Simulation summary

zirconium(III) nitride (space group Fm-3m), point defect Clᵢ, Cl takes a site of N and pushes that atom out, under 1 bar each of HCl and H2, if no compound forms | r2SCAN (remark: not checked against measurements; the small cell strains the interstitial, raising its energy) | log10 of the solubility in Cl atoms per host atom (100 °C) -104.4 | log10 of the solubility in Cl atoms per host atom (400 °C) -60.0 | log10 of the solubility in Cl atoms per host atom (800 °C) -39.3
OsAl (space group Pm-3m), interstitial Cl, under 1 bar of Cl2, if no compound forms | r2SCAN (remark: not checked against measurements) | log10 of the solubility in Cl atoms per host atom (100 °C) -86.1 | log10 of the solubility in Cl atoms per host atom (400 °C) -49.9 | log10 of the solubility in Cl atoms per host atom (800 °C) -33.0
nickel monoaluminide (space group Pm-3m), point defect Clᵢ, under 1 bar of Cl2, if no compound forms | PBEsol on rescaled r2SCAN geometries (remark: not checked against measurements; the small cell strains the interstitial, raising its energy) | log10 of the solubility in Cl atoms per host atom (100 °C) -74.4 | log10 of the solubility in Cl atoms per host atom (400 °C) -43.1 | log10 of the solubility in Cl atoms per host atom (800 °C) -28.5
gold dialuminide (space group Fm-3m), point defect Clᵢ, under 1 bar each of HCl and H2, if no compound forms | r2SCAN (remark: not checked against measurements) | log10 of the solubility in Cl atoms per host atom (100 °C) -47.2 | log10 of the solubility in Cl atoms per host atom (400 °C) -27.8 | log10 of the solubility in Cl atoms per host atom (800 °C) -18.7
tantalum(III) nitride (space group P-62m), point defect Clᵢ, Cl takes a site of N and pushes that atom out, under 1 bar each of HCl and H2, if no compound forms | RPBE on rescaled r2SCAN geometries (remark: not checked against measurements; the small cell strains the interstitial, raising its energy) | log10 of the solubility in Cl atoms per host atom (100 °C) -110.0 | log10 of the solubility in Cl atoms per host atom (400 °C) -63.3 | log10 of the solubility in Cl atoms per host atom (800 °C) -41.6
wolfram (space group Im-3m), point defect Clᵢ, under 1 bar each of HCl and H2, if no compound forms | RPBE on rescaled r2SCAN geometries (remark: not checked against measurements) | log10 of the solubility in Cl atoms per host atom (100 °C) -129.9 | log10 of the solubility in Cl atoms per host atom (400 °C) -74.2 | log10 of the solubility in Cl atoms per host atom (800 °C) -48.3
Pt (space group Fm-3m), Cl trapped at a vacancy, vacancies in equilibrium, under 1 bar each of HCl and H2, if no compound forms | RPBE on rescaled r2SCAN geometries (remark: not checked against measurements; run without spin, though r2SCAN would give the crystal moments) | log10 of the solubility in Cl atoms per host atom (100 °C) -54.5 | log10 of the solubility in Cl atoms per host atom (400 °C) -31.9 | log10 of the solubility in Cl atoms per host atom (800 °C) -21.3
Mo (space group Im-3m), interstitial Cl, under 1 bar of Cl2, if no compound forms | RPBE on rescaled r2SCAN geometries (remark: not checked against measurements) | log10 of the solubility in Cl atoms per host atom (100 °C) -89.7 | log10 of the solubility in Cl atoms per host atom (400 °C) -51.6 | log10 of the solubility in Cl atoms per host atom (800 °C) -33.9